DFT results

When AlInN2 in P-4m2, #115 (under uniaxial strain of +2% in the [100] direction) is calculated with SOGGA11 (remark: doubtful), the average electronic part of the relative permittivity is 6.149 and the static refractive index n(0) averaged over directions is 2.480.
When tin carbide in P4_2/mnm, #136 (under uniaxial strain of +0.5% in the [001] direction) is calculated with DFT-PBEsol (remark: doubtful), the average electronic part of the relative permittivity is 9.581 and the static refractive index n(0) averaged over directions is 3.095.
We ran DFT (r2SCAN) on TlHCl in I4/mmm, #139 and found that its average electronic part of the relative permittivity is 3.081 and its static refractive index n(0) averaged over directions is 1.755.
We ran AM05 on 3R delafossite YCuO2 and found that its average electronic part of the relative permittivity is 4.920, its static refractive index n(0) averaged over directions is 2.218 and its Δn (ne − no) is -0.124.
When half-Heusler TaPtGa is calculated with DFT-PBEsol (remark: doubtful), the average electronic part of the relative permittivity is 20.65 and the static refractive index n(0) averaged over directions is 4.545.
We ran r²SCAN+D3(BJ) on Ca2Sn3O8 in C2/m, #12 (ε = +2% along [010], all other strain components zero) and found that its average electronic part of the relative permittivity is 3.463 and its static refractive index n(0) averaged over directions is 1.861.
When BaPtSeO6 in P312, #149 is calculated with AM05, the average electronic part of the relative permittivity is 4.640, the static refractive index n(0) averaged over directions is 2.154 and the Δn (ne − no) is -0.445.
We ran r²SCAN+D3(BJ)-ATM on Sr3CaSn2O8 in Pm, #6 and found that its average electronic part of the relative permittivity is 3.679 and its static refractive index n(0) averaged over directions is 1.918.
When 27R-silicon carbide (under uniaxial strain of +2% in the [0001] direction) is calculated with r²SCAN+D3(BJ), the average electronic part of the relative permittivity is 6.675, the static refractive index n(0) averaged over directions is 2.584 and the Δn (ne − no) is 0.078. In experiments on unstrained SiC (3C, F-43m), the electronic permittivity is 6.52 (index squared extrapolated to zero photon energy, refractive index extrapolation). In experiments on unstrained SiC (phase not stated), the size of the birefringence is 0.043 (visible). In experiments on unstrained SiC (wurtzite, P63mc), the refractive index is 2.654.
When Sr2AuO2Br in R-3m, #166 (cell parameters taken from Sr2AgO2Br) is calculated with SG4, the average electronic part of the relative permittivity is 3.960, the static refractive index n(0) averaged over directions is 1.990 and the Δn (ne − no) is -0.007.
We ran DFT-PBEsol on BaMgSbH in P3m1, #156 and found that its average electronic part of the relative permittivity is 9.536, its static refractive index n(0) averaged over directions is 3.088 and its Δn (ne − no) is -0.163.
When calcium zirconate in R-3, #148 is calculated with DFT (LDA), the average electronic part of the relative permittivity is 4.141, the static refractive index n(0) averaged over directions is 2.035 and the Δn (ne − no) is -0.141. Experiment gives CaZrO3 (orthorhombic perovskite, Pnma) a refractive index of 2.06 (at 589 nm, greatest principal value).